Calculated properties

We ran DFT-LDA on a Cl substitutional on Se (site 1 of 6) in NbWSSe3 in No. 6 (16.7% Cl-doped) (remark: doubtful) and found that its mean density of states in a window of roughly ±0.4 eV centred on EF is 0.273 states/eV per atom.

When Al substituting for Zr in TaZrSe4 in C2/c (25% Al) is calculated with LAK, the mean density of states in a window of roughly ±0.4 eV centred on EF is 0.330 states/eV per atom.

When a Ti substitutional on vanadium in VNbS4 in No. 187 (1/4 substitution) is calculated with PBE+D3(BJ), the mean density of states in a window of roughly ±0.4 eV centred on EF is 0.563 states/eV per atom, the spin polarisation of the electronic states near the Fermi level is 9.01 %, the net spin magnetization integrated over the cell is 2.975 μ_B and the maximum atom-resolved spin moment is 0.869 μ_B.

We ran r2SCAN meta-GGA on a neutral Mg vacancy in MgLaGa in No. 157 (27-site supercell) and found that its mean density of states in a window of roughly ±0.4 eV centred on EF is 0.492 states/eV per atom.

We ran r²SCAN+rVV10 on B substituting for N (next to 6 Zr) in Hf2Zr2CN3 in R3m (1 in 12) and found that its mean density of states in a window of roughly ±0.4 eV centred on EF is 0.266 states/eV per atom.

When Hf2W2C3 in No. 166 is calculated with PW91, the mean density of states in a window of roughly ±0.4 eV centred on EF is 0.454 states/eV per atom.

When a Te substitutional on S (next to 3 Mo) in MoVS4 in No. 187 (1/16 substitution) is calculated with PBE+D3(BJ), the mean density of states in a window of roughly ±0.4 eV centred on EF is 0.340 states/eV per atom, the spin polarisation of the electronic states near the Fermi level is -22.00 %, the net spin magnetization integrated over the cell is 2.838 μ_B and the maximum atom-resolved spin moment is 0.599 μ_B.

When TaWCo6 in No. 187 is calculated with r²SCAN+rVV10, the mean density of states in a window of roughly ±0.4 eV centred on EF is 0.632 states/eV per atom, the spin polarisation of the electronic states near the Fermi level is -25.17 % and the maximum atom-resolved spin moment is 0.720 μ_B.

When a neutral Ni vacancy in Co2NiSi6 in No. 12 (36-site supercell) is calculated with DFT-LDA, the mean density of states in a window of roughly ±0.4 eV centred on EF is 0.276 states/eV per atom.

When neutral antisite Mo on the W sublattice in ordered W0.5Mo0.5N in No. 156 (+1% biaxial strain in the (0001) plane, 36-atom supercell) is calculated with DFT (PBE), the mean density of states in a window of roughly ±0.4 eV centred on EF is 0.578 states/eV per atom.

When Ti substituting for W in W2C in P-31m (5.56% Ti) is calculated with SCAN, the mean density of states in a window of roughly ±0.4 eV centred on EF is 0.482 states/eV per atom.

We ran WC on a Ga substitutional on Al in ordered In0.5Al0.5As0.5Sb0.5 in No. 160 (1/7 substitution) and found that its mean density of states in a window of roughly ±0.4 eV centred on EF is 0.066 states/eV per atom.